Calculated properties

## Ag2SbTe2 (space group P-1)
HSE06 hybrid DFT results
computed electronic band gap: 0.33 eV

## LaMnCo2 (space group R-3m)
r2SCAN meta-GGA results
n(La 5d) per atom summed over filled states: 2.3
occupied La 5d band center relative to the Fermi level: -2.06 eV
n(La 4f) per atom summed over filled states: 0.2
occupied La 4f band center relative to the Fermi level: -1.60 eV
n(Mn 3d) per atom summed over filled states: 5.6
occupied Mn 3d band center relative to the Fermi level: -2.50 eV